Simulation summary

Within HSE06-D3(BJ)//r2SCAN+rVV10, WCl5 adsorbed on a full inhibitor layer of (dimethylamino)trimethylsilane (bound by SiMe3(NMe2) + H* → SiC3H9* + C2H7N; 2.8 per nm²), less one molecule per cell, on amorphous SiO2 with 4.1 OH per 100 Å² of surface (1.45 nm² surface unit cell) (remark: not checked against measurements; one patch of a glass that a learned potential made; the slab has a lower form) is found to have an E_ads of the molecule (negative = bound) of -0.98 eV.
(cyclopentadienyl)tris(dimethylamido)hafnium adsorbed on a full inhibitor layer of diethyl sulfide (bound by Et2S → C2H5S* + C2H5*; 2.5 per nm²), less one molecule per cell, on bare ruthenium(0001) (1.57 nm² surface unit cell) was studied in rev-vdW-DF2//r2SCAN+rVV10 (remark: not checked against measurements), where its E_ads of the molecule (negative = bound) equals -1.47 eV.